Cu2ZnSiTe3S in Cm, holes
functional: HSE06 with spin–orbit coupling
Seebeck coefficient S at T = 900 K and doping concentration 1e+18 cm⁻³: 620 μV K⁻¹
Seebeck coefficient S at T = 900 K and doping concentration 1e+19 cm⁻³: 434 μV K⁻¹
Seebeck coefficient S at T = 900 K and doping concentration 1e+20 cm⁻³: 257 μV K⁻¹
Seebeck coefficient S at T = 900 K and doping concentration 1e+21 cm⁻³: 128 μV K⁻¹

Mg3CrN4 in Pmn21
functional: r2SCAN
E_form: -0.9 eV atom⁻¹

WVSr2O6 in C2/m, #12
functional: r2SCAN+U
shortest W–O bond length: 1.91 Å
shortest V–O bond length: 1.97 Å
shortest Sr–O bond length: 2.63 Å

Ta2Bi4O11 in P-1, #2, T = 300 K
functional: r2SCAN
intragranular κ_lat along the a axis (grain size 100 nm): 1.3 W/mK
b-axis lattice thermal conductivity of a single 100 nm grain: 1.8 W/mK
intragranular κ_lat along the c axis (grain size 100 nm): 1.2 W/mK

InYLa2O6 in P2_1/c, #14
functional: r2SCAN
mean phonon frequency ⟨ω⟩ for La atoms: 127 1/cm
mean phonon frequency ⟨ω⟩ for Y atoms: 206 1/cm
mean phonon frequency ⟨ω⟩ for In atoms: 177 1/cm
mean phonon frequency ⟨ω⟩ for O atoms: 359 1/cm

Ga2ZnSe3S in P1, #1
functional: r2SCAN
shortest Ga–S bond length: 2.30 Å
shortest Zn–S bond length: 2.35 Å
shortest Ga–Se bond length: 2.41 Å

ZnBe2Te3 in Cc
functional: r2SCAN
maximum TSM electromechanical coupling k²: 0.9 %
maximum e31,f: 0.19 C m⁻²
largest energy harvesting figure of merit e31,f²/ε: 0.4 GPa

strontium zirconium selenide in Pnma, #62, T = 300 K
functional: r2SCAN+rVV10
κL along a: 1.2 W/mK
κ_lat (b axis): 3.0 W/mK
κL,c: 1.0 W/mK

PtZnF6 in P-31c, #163, T = 300 K
functional: r2SCAN
phononic part of the thermal conductivity: 5.3 W/mK
isotope-pure lattice thermal conductivity (LTC): 5.3 W/mK
phonon thermal conductivity for a grain size of 100 nm: 4.0 W/mK
lattice contribution to the thermal diffusivity: 1.9 mm²/s
constant-volume volumetric heat capacity ρc_v: 2.80 MJ/(m³ K)
heat-capacity-weighted anharmonic phonon linewidth as a percentage of frequency: 2.6

InAgTeS in Cc, #9, T = 300 K
functional: r2SCAN+rVV10
50% quantile of the κL-weighted phonon frequency distribution for a 100 nm grain size: 26 1/cm
90% quantile of the κL-weighted phonon frequency distribution for a 100 nm grain size: 80 1/cm

LiSr4B3N6 in Im-3m
functional: r2SCAN
frequency of the strongest IR mode: 1699 1/cm
intensity of the strongest infrared line: 5139 km/mol
sum of infrared (IR) band intensities: 10443 km/mol
largest ωLO among the polar modes: 1732 1/cm

TlMgSm in P-62m, #189
functional: HSE06
undoped electrical conductivity over relaxation time along the a axis at room temperature: 22 ×10¹⁸ per Ω m s
undoped electrical conductivity over relaxation time along the a axis at 600 K: 22 ×10¹⁸ per Ω m s
undoped electrical conductivity over relaxation time along the a axis at 900 K: 24 ×10¹⁸ per Ω m s
ratio of c-axis electrical conductivity to relaxation time at room temperature without doping: 72 ×10¹⁸ per Ω m s
ratio of c-axis electrical conductivity to relaxation time at 600 K without doping: 72 ×10¹⁸ per Ω m s
ratio of c-axis electrical conductivity to relaxation time at 900 K without doping: 74 ×10¹⁸ per Ω m s

FeMgF5 in P2_1/c, #14
functional: r2SCAN+U
remark: without LO-TO splitting
highest optical phonon frequency at Γ: 663 1/cm

Sn3BaO4 in P-62c, #190
functional: r2SCAN
effective LO phonon energy ħω_LO: 46 meV

Sc2TeS2 in Immm, #71, free holes
functional: HSE06 with spin–orbit coupling
maximum S²σ/τ at room temperature: 5.8 ×10¹⁰ W/(m K² s)
maximum S²σ/τ at 600 K: 18 ×10¹⁰ W/(m K² s)
maximum S²σ/τ at 900 K: 33 ×10¹⁰ W/(m K² s)

Cu2HgO4 in I41/a, electrons
functional: r2SCAN with spin–orbit coupling
remark: The undoped crystal's own electrons and holes change the coefficient by 10 μV/K or more up to 10¹⁹ per cm³ at 600 K and up to 10²⁰ at 900 K, and the second set's often at heavier doping and lower temperature too. Those values hang on the gap, and on giving electrons and holes the same relaxation time. r2SCAN usually makes a gap too narrow. HSE06 gives these bands a gap of 1.58 eV
Seebeck coefficient S at T = 900 K and doping concentration 1e+18 cm⁻³: -229 μV K⁻¹
Seebeck coefficient S at T = 900 K and doping concentration 1e+19 cm⁻³: -241 μV K⁻¹
Seebeck coefficient S at T = 900 K and doping concentration 1e+20 cm⁻³: -278 μV K⁻¹
Seebeck coefficient S at T = 900 K and doping concentration 1e+21 cm⁻³: -142 μV K⁻¹